Simulation summary

Compound; Symmetry; System; Method; Direction-averaged hole mass mh (harmonic mean) [m₀]; Strain energy Es [meV atom⁻¹]; Shear component of the stress tensor [GPa]
Pb3CdSeTe3; Amm2; +2.4% shear strain between [010] and [100]; GGA-PBEsol; 0.092; 0.754; 0.317